Calculated properties

- bare Ir(111) surface, Cr atom (in C4CrO4; bonded to 4 C, and to 3 Ir of the surface) of reacted Cr(CO)6 (split into C4CrO4 (on Ir) and 2 × CO (on Ir)), surface concentration Γ = 0.98 nm⁻²: r2SCAN+rVV10 (remark: other products may be lower) shortest bond length Cr-C 1.85 Å, longest bond length Cr-C 2.00 Å, shortest bond length Cr-Ir (to the surface) 2.47 Å, longest bond length Cr-Ir (to the surface) 2.80 Å, height above the adsorbate-free surface's top heavy atom 2.1 Å